Computed values

Calculations on a thin (10-10)-oriented layer of rubidium monoxide (ca. 14 Å thick, outermost rubidium exchanged for cesium) with r2SCAN yield an electron affinity χ of 1.37 eV.
With r2SCAN, we obtain for a free-standing 2D crystal of Bi2SSe2 (remark: doubtful) an electron affinity χ of 5.28 eV.
With rVV10, we obtain for a sheet of Re2STe3 (P-1) (1 layer) an electron affinity χ of 4.07 eV.
With PBEsol, we obtain for a (110) slab of AlCuNiZr (F-43m) (film thickness 4.3 Å) an electron affinity χ of 3.97 eV.
With r2SCAN, we obtain for a (100) slab of Ag3AsSe4 (Pmn2_1) (film thickness 15.9 Å) an electron affinity χ of 4.46 eV.
Calculations on a free-standing 2D crystal of AlAsSiS (P3m1) (3-layer) with r2SCAN+D4+SOC (remark: doubtful) yield an electron affinity χ of 5.30 eV.
Calculations on a (010) slab of Cd4S3Se (C2/m) (film thickness 7.7 Å) with PBEsol yield an electron affinity χ of 4.94 eV.
With HISS, we obtain for a (11-20) slab of Zn2YbAs2 (P-3m1) (film thickness 8.3 Å) an electron affinity χ of 2.90 eV.